Simulation summary

cleavage of the Si–O bond in Si(CH₃)F₂-OSiH₃, a molecular model of low-k organosilicate glass, by the F⁻ ion in water (1 M etchant, 3 more waters treated explicitly, associative channel) was studied in ωB97M-V/SMD//B3LYP-D4 (remark: this method missed its lab check), where its electronic energy ΔE of the prereaction complex referenced to the free reactants equals -33.5 kJ/mol, its ΔE_elec of TS1 (Si-F formation) vs. separated reactants equals -37.5 kJ/mol, its E_elec rel. to isolated reactants (INT, adduct) equals -61.2 kJ/mol and its electronic energy of the product complex relative to the isolated reactants equals -49.6 kJ/mol.
Within ωB97M-V/SMD//B3LYP-D4, aqueous scission of the Si-Si bond in SiH₂-Si by HF together with H₃O⁺ on the edge of a 10-atom silicon cage terminated with H, a cluster model of Si (100) (with 3 extra waters treated explicitly, 1 mol L⁻¹ preassembled etchant, direct pathway involving no adduct) (remark: this method missed its lab check) is found to have an electronic energy ΔE of the prereaction complex referenced to the free reactants of -24.3 kJ/mol, an electronic energy of the transition state relative to the separated reactants (Si-F forms, Si-Si breaks and 4 H transfers) of 70.1 kJ/mol and an electronic energy of the product complex relative to the isolated reactants of -86.7 kJ/mol.
the aqueous cleavage of the Si-O bond of Si(OH)2-O in the ring Si(OH)2O(SiH2O) (a cluster model of strained SiO2) by F⁻ with NH4⁺ (with 3 extra water molecules treated explicitly, 1 mol L⁻¹ preassembled etchant, via an associative pathway) was studied in ωB97M-V/SMD//B3LYP-D4 (remark: this method missed its lab check), where its electronic energy ΔE of the prereaction complex referenced to the free reactants equals -58.3 kJ/mol, its ΔE_elec of TS1 (Si-F formation) vs. separated reactants equals -49.1 kJ/mol, its E_elec rel. to isolated reactants (INT, adduct) equals -102.6 kJ/mol, its electronic energy of TS2 (Si-O bond cleavage) relative to the separated reactants equals -98.9 kJ/mol and its electronic energy of the product complex relative to the isolated reactants equals -142.5 kJ/mol.
Within ωB97M-V/SMD//B3LYP-D4, aqueous In-As scission with OH⁻ as the etching species (In(OH)₂(H₂O)-AsH₂ cluster for InAs) (1 extra explicit H2O, 1 M etchant, hydrolysis) (remark: this method missed its lab check; includes the metal's uptake of water; the metal may hold too few waters; with so few waters the separated reactants lie too high, so the etchant seems too reactive) is found to have an electronic energy ΔE of the prereaction complex referenced to the free reactants of -114.6 kJ/mol, an electronic energy of the first transition state relative to the separated reactants (In-As breaks) of 0.2 kJ/mol, an electronic energy of the intermediate relative to the separated reactants (with the bond broken and no new group other than water on the metal) of -4.6 kJ/mol, a ΔE_elec of the H-transfer transition state TS2 vs. separated reactants of 20.1 kJ/mol and an electronic energy of the product complex relative to the isolated reactants of -53.3 kJ/mol.
the reaction of HF₂⁻ with Si(OH)₃-CF₃ in water that breaks the Si-C bond (cluster model of an as-made or post-plasma low-k film) (1 M etchant, 3 more waters treated explicitly, associative channel) was studied in ωB97M-V/SMD//B3LYP-D4 (remark: this method missed its lab check), where its electronic energy ΔE of the prereaction complex referenced to the free reactants equals -67.1 kJ/mol, its TS1 electronic energy relative to infinitely separated reactants (Si-F bond forming, H transferring) equals -51.4 kJ/mol, its E_elec rel. to isolated reactants (INT, adduct) equals -92.0 kJ/mol, its E_elec(TS2, Si–C breaking and H transfer) − E_elec(separated reactants) equals -6.5 kJ/mol and its electronic energy of the product complex relative to the isolated reactants equals -185.4 kJ/mol.
aqueous Si–Si oxidation with ClO⁻ as the oxidant at the SiHF-Si edge unit of a Si(100) cluster model (ten-atom Si cage, dangling bonds saturated with hydrogen) (microsolvated by 3 additional H2O, c(etchant) = 1 mol/L, oxidation in multiple steps) was studied in ωB97M-V/SMD//B3LYP-D4 (remark: this method missed its lab check), where its electronic energy ΔE of the prereaction complex referenced to the free reactants equals -43.1 kJ/mol, its ΔE_elec of TS1 (Si-O formation) vs. separated reactants equals -37.5 kJ/mol, its E_elec rel. to isolated reactants (INT, adduct) equals -83.3 kJ/mol, its electronic energy of the second transition state relative to the separated reactants (Si-O forms, Si-Si breaks and O-Cl breaks) equals -50.0 kJ/mol and its electronic energy of the product complex relative to the isolated reactants equals -538.4 kJ/mol.
F⁻ attack on the germanium model cluster GeH₂(GeH₃)-GeH₃ with Ge–Ge bond rupture in aqueous solution (4 extra explicit H2O, [etchant] = 1 M, direct route, no adduct) was studied in ωB97M-V/SMD//B3LYP-D4 (remark: this method missed its lab check), where its electronic energy ΔE of the prereaction complex referenced to the free reactants equals -24.5 kJ/mol, its electronic energy of the first intermediate relative to the separated reactants (with the bond broken and a new group on the center) equals 73.3 kJ/mol, its electronic energy of IM2 (bond cleaved, new group attached to the centre) with respect to the isolated reactants equals 77.6 kJ/mol, its E_elec(TS3, H transfer) − ΣE_elec(isolated reactants) equals 110.9 kJ/mol and its electronic energy of the product complex relative to the isolated reactants equals 20.4 kJ/mol.
Within ωB97M-V/SMD//B3LYP-D4, the aqueous WO₂(OH)-OWO₂OH + H₃PO₄ reaction (W–O cleavage, WO₃ cluster model) (pathway with the entering group first bound to the metal, at 1 M etchant with 2 more explicit waters) (remark: this method missed its lab check; includes the metal's uptake of water; the metal may hold too few waters; forms with a further bridge, which can be much lower, were left out) is found to have an electronic energy ΔE of the prereaction complex referenced to the free reactants of -99.3 kJ/mol, a ΔE_elec of TS1 (W-O formation) vs. separated reactants of -98.9 kJ/mol, an electronic energy of the uncleaved intermediate with a new non-water group attached to the metal, relative to the sum of the isolated reactant energies of -118.8 kJ/mol, an electronic energy of TS2 (W-O bond cleavage) relative to the separated reactants of -73.3 kJ/mol and an electronic energy of the product complex relative to the isolated reactants of -90.4 kJ/mol.